DFT results

We ran r²SCAN + T-matrix and Boltzmann transport on a Li_C center in zinc-blende SiC (charge +3, Li relaxed off the site, like an interstitial beside a vacancy, no free-carrier scattering) (remark: this method missed its lab check on dopants that give free carriers; the defect's scattering is probably a little low; may not be converged in the phonon mesh; rough, as it's largely extrapolated to long waves) and found that its lattice thermal conductivity at 300 K (1e21 defects/cm³) is 93.5 W/(m K). When a Ba_Al center in alpha-Al2O3 [R-3c] (charge -1, Ba relaxed off the site, no free-carrier scattering, 1e20 defects/cm³) is calculated with r²SCAN + T-matrix and Boltzmann transport (remark: this method missed its lab check on dopants that give free carriers; the defect's scattering is probably a little low), the lattice thermal conductivity at 300 K (perpendicular to c) is 25.4 W/(m K) and the lattice thermal conductivity at 300 K (along c) is 26.4 W/(m K). When an I_C center in diamond (C) (charge +1, no free-carrier scattering, 1e20 defects/cm³) is calculated with HSE06 (partly with r²SCAN force constants) + T-matrix and Boltzmann transport (remark: the same calculation in r2SCAN missed its lab check on dopants that give free carriers; from a small supercell, whose images affect the defect strongly; the force constants are rough), the lattice thermal conductivity at 300 K (with only the defect's mass change) is 558 W/(m K) and the lattice thermal conductivity at 300 K (with only the defect's force-constant change) is 529 W/(m K). When a Ca_Al center in w-AlN (charge -1, no free-carrier scattering, 1e20 defects/cm³, averaged over directions) is calculated with HSE06 (partly with r²SCAN force constants) + T-matrix and Boltzmann transport (remark: the same calculation in r2SCAN missed its lab check on dopants that give free carriers; the defect's scattering is probably a little low), the lattice thermal conductivity at 300 K (with only the defect's force-constant change) is 176 W/(m K). We ran r²SCAN + T-matrix and Boltzmann transport on a B_Sn center in tetragonal rutile SnO2 (charge -1, B relaxed off the site, like an interstitial beside a vacancy, no free-carrier scattering, 1e20 defects/cm³) (remark: this method missed its lab check on dopants that give free carriers; the defect's scattering is probably a little low) and found that its lattice thermal conductivity at 300 K (perpendicular to c) is 24.5 W/(m K) and its lattice thermal conductivity at 300 K (along c) is 33.3 W/(m K).